Computed values

compound; space group; system; functional; remark; result
clean Ru(0001); -; "reaction Ru(EtCp)(dmpd) → C14H19Ru* + H* (by C-H scission; Ru(EtCp)(dmpd) = (2,4-dimethylpentadienyl)(ethylcyclopentadienyl)ruthenium) at a full inhibitor layer of bis(dimethylamino)dimethylsilane (bound by SiMe2(NMe2)2 → SiC6H17N2* + ½ H2; 1.9 per nm²), less one molecule per cell,, surface cell area 1.57 nm²"; r2SCAN+rVV10; an unconfirmed saddle; "d(C–H) of the reacting pair at the TS 1.40 Å; d(H–Ru) of the reacting pair at the TS 1.71 Å; d(C–Ru) of the reacting pair at the TS 2.33 Å"
reactant-complex minimum on the gas-phase potential energy surface for Si(CH3)3(OCH3) + Si(OH)(OSiH3)3 → Si(CH3)3(OSi(OSiH3)3) + CH3OH; -; "singlet; second reactant: a molecular model of a lone silanol; surface modeled: silica"; ωB97M-V//ωB97X-D3(BJ); not checked against measurements; H(298 K) − ΣH(free reactants, 298 K) -42.9 kJ mol⁻¹
RuTi; Pm-3m; vacancy-mediated migration of Co, occupying the Ru lattice site, associated with a missing Ru atom; PBEsol on r2SCAN geometries; -; magnetic moment of Co at the transition state 0.0 μ_B
Hf0.5Zr0.5O2:La (Pca2₁, 6.25% cation-site substitution, 1.56% of O sites vacant for charge balance); -; fully relaxed, single Hf15Zr15La2O63 SQS; HSE06; not checked against measurements; "BH 197 GPa; shear modulus (Voigt–Reuss–Hill average) 100 GPa"
electron-impact cracking of IrF3(NH2) gas to IrF3⁺ + NH2 + 2e⁻; -; -; r2SCAN-D4//ωB97X-D3(BJ); "not checked against measurements; includes a large, rough spin-orbit shift; a ground state's spin is unsure"; thermodynamic energy threshold E_thr at 0 K 13.99 eV
SiH2Br2_ads → SiH2Br_ads + Br_ads on silicon-terminated NbSi2(10-12); -; -; rev-vdW-DF2; not checked against measurements; energy of reaction with all species adsorbed separately -0.84 eV
the gas-phase dissociative ionization e⁻ + POCl → PO⁺ + Cl + 2 e⁻; -; -; PBE0-D3(BJ)//ωB97X-D3(BJ); not checked against measurements; thermodynamic energy threshold E_thr at 0 K 12.40 eV
the reaction NH3* → NH2* + H* on Rh(211); -; -; rev-vdW-DF2; -; "N-H bond length in the transition state (breaking bond) 1.43 Å; abs(ν_imag) at the TS, rigid slab 1101 cm-1; total net Bader charge of the adsorbed species in the TS geometry -0.04 e; zero-point vibrational energy correction to the forward reaction barrier -0.16 eV"